{"compound": "CH3C(C)CCH2 on CsCl-structured RuSi(110), mixed Ru/Si termination", "method": "rev-vdW-DF2", "shortest C-Si distance (adsorbate C, surface Si) [Å]": 1.84, "shortest C-Ru distance (adsorbate C, surface Ru) [Å]": 2.11, "d_max(C-C) within the adsorbate [Å]": 1.51}
{"compound": "SiH4 on the (0001) face of β-Si3N4 carrying 6.0 Si–H and 6.0 NH per square nanometre", "system": "coverage 0.67 per nm², intact", "method": "RPBE-D3//r²SCAN+rVV10", "remark": "not checked against measurements", "adsorption energy, defined as E(adsorbate/surface) − E(surface) − E(free adsorbate) [eV]": -0.25}
{"compound": "(2×2)-O_fcc/Ir(111) at θ_O = 0.25", "system": "N atom (bonded to H and 2 C, and to Ir of the surface) of intact adsorbed pyrrole, coverage 0.98 per nm²", "method": "r²SCAN+rVV10", "remark": "a bond of the surface opens", "N–H bond length [Å]": 1.02, "minimum bond distance r_min(N–C) [Å]": 1.46, "length of the longest nitrogen–carbon bond [Å]": 1.56, "length of the N-Ir bond to the substrate [Å]": 2.10, "Δz above the uppermost heavy atom of the adsorbate-free surface [Å]": 0.8}
{"compound": "regular Si atom (as a self-trapping site) near the interface of HfO2/SiO2 on Si(001)", "system": "0.9 Å into the amorphous SiO2 from interface 3, the second interface of SiO2 with HfO2, at a site bonded to 4 O, Fermi level at the VBM of Si", "method": "HSE06", "remark": "one site in one model; not checked against measurements", "E_f(q = 0) relative to the neutral as-built site [eV]": 0.00}
{"compound": "surface-bound CHCHCHCHCH on silicon-terminated Mo5Si3(110)", "method": "RPBE//rev-vdW-DF2", "remark": "the same calculation in rev-vdW-DF2 missed its lab check", "ΔE_form (ref. CH4(g) and H2(g)) [eV]": 6.73}
{"compound": "LiTaO3", "space_group": "R3c", "system": "LiNbO3-type structure, in tension along [2-1-13], other stresses relaxed", "method": "r2SCAN", "stiffness of the softest long-wavelength acoustic mode at a tensile strain of 7.5% [GPa]": 24.2}
{"compound": "Cl2 adsorbed on the hydroxylated (10-10) surface of wurtzite ZnO carrying 3.0 terminal OH, 3.0 bridging OH and 3.0 H2O per nm²", "system": "coverage 0.75 per nm², intact", "method": "RPBE-D3//r²SCAN+rVV10", "remark": "not checked against measurements", "adsorption energy, defined as E(adsorbate/surface) − E(surface) − E(free adsorbate) [eV]": -0.29}
{"compound": "the aqueous equilibrium [PbCl2(H2O)] ⇌ [PbCl2(OH)]⁻ + H⁺", "method": "LC-ωPBE-D3(BJ)/SMD//B3LYP-D4 with no outer waters and a literature proton hydration energy", "remark": "the same calculation in ωB97M-V/SMD missed its lab check; the method's mean absolute error on like measurements is 4.1 log units", "acidity constant pK_a at 25 °C": 10.9}